Simulation summary

CoAl in P2$_1$3, cubic, +3% biaxial strain in the (111) plane; PBEsol; density of electronic states g(E) within roughly 0.2 eV on either side of the Fermi level: 0.870 states/eV per atom; average of the two in-plane principal stresses (tension taken as positive): 8.154 GPa
Fe$_4$Ni in Fmmm, orthorhombic; PBEsol; density of electronic states g(E) within roughly 0.2 eV on either side of the Fermi level: 1.086 states/eV per atom; DOS spin polarization near E$_F$: 10.63 %; largest atomic spin magnetic moment: 2.332 Bohr magnetons
WTaFe2 in Fm-3m; PW91; density of electronic states g(E) within roughly 0.2 eV on either side of the Fermi level: 0.877 states/eV per atom; average band velocity magnitude at E$_F$: 3.091 10⁵ m/s; DOS spin polarization near E$_F$: 58.35 %; largest atomic spin magnetic moment: 1.396 Bohr magnetons
NbW$_2$CN$_2$ in Cm, monoclinic; PBE; density of electronic states g(E) within roughly 0.2 eV on either side of the Fermi level: 0.306 states/eV per atom
AgCuSn in I4mm, tetragonal; r2SCAN; density of electronic states g(E) within roughly 0.2 eV on either side of the Fermi level: 0.287 states/eV per atom; average band velocity magnitude at E$_F$: 10.66 10⁵ m/s
RhCuAl$_4$ in P4/mmm, tetragonal, at 2.5 GPa; WC; density of electronic states g(E) within roughly 0.2 eV on either side of the Fermi level: 0.459 states/eV per atom
PbP in Fm$\bar{3}$m, cubic, at 4 GPa; PBEsol; density of electronic states g(E) within roughly 0.2 eV on either side of the Fermi level: 0.332 states/eV per atom; average band velocity magnitude at E$_F$: 13.93 10⁵ m/s
HfSnSe$_4$ in R$\bar{3}$m, rhombohedral, at 6 GPa; LDA (VWN); density of electronic states g(E) within roughly 0.2 eV on either side of the Fermi level: 0.525 states/eV per atom